First-principles data

[r2SCAN] RuMnYC2 (space group #119): d ln μ/d ln V of the magnetic moment μ = 0.82, bulk modulus B = 155 GPa
[r2SCAN] AgY5 (space group #12): d ln μ/d ln V of the magnetic moment μ = 2.07, bulk modulus B = 43.1 GPa
[r2SCAN] Mn2GaS4 (space group Fd-3m): d ln μ/d ln V of the magnetic moment μ = 0.20, bulk modulus B = 85.2 GPa
[r2SCAN] In2Ti6P (space group #189): d ln μ/d ln V of the magnetic moment μ = 2.42, bulk modulus B = 113 GPa
[r2SCAN] MnBi3Ba4O12 (space group #229): d ln μ/d ln V of the magnetic moment μ = 0.27, bulk modulus B = 131 GPa
[r2SCAN] V12AuGa3 (space group Pmmm): d ln μ/d ln V of the magnetic moment μ = 4.06, bulk modulus B = 139 GPa
[r2SCAN] Pt3Mn (space group #139): d ln μ/d ln V of the magnetic moment μ = 0.42, bulk modulus B = 223 GPa
[r2SCAN+U] MnTi3V2P6O24 (space group #146): d ln μ/d ln V of the magnetic moment μ = 0.04, bulk modulus B = 127 GPa
[r2SCAN] Ga3CoMg2 (space group #63): d ln μ/d ln V of the magnetic moment μ = 9.61, bulk modulus B = 79.7 GPa
[r2SCAN] CrSbS2 (space group #11): d ln μ/d ln V of the magnetic moment μ = 0.40, bulk modulus B = 61.4 GPa
[r2SCAN] Ni2Co5 (space group #12): d ln μ/d ln V of the magnetic moment μ = 0.45, bulk modulus B = 222 GPa
[r2SCAN] CuMn2Ge (space group #123): d ln μ/d ln V of the magnetic moment μ = 0.72, bulk modulus B = 100 GPa